compound & symmetry & theory & remark & result & expt. \\
\hline
orthorhombic Ag$_2$FeSnS$_4$ & No. 31 & PBEsol & not the ground state & heat of formation -0.2 eV atom⁻¹ & Ag2FeSnS4 (phase not stated): formation enthalpy = -330.18 kJ/mol (298 K, EMF) \\
tetragonal SrCuPtGe$_2$ & No. 119 & PET-OMAD-S (machine-learned potential) & - & C$_{11}$ 147.6 GPa; C$_{12}$ 28.12 GPa; C$_{13}$ 65.09 GPa; C$_{33}$ 129.2 GPa; C$_{44}$ -0.04 GPa & - \\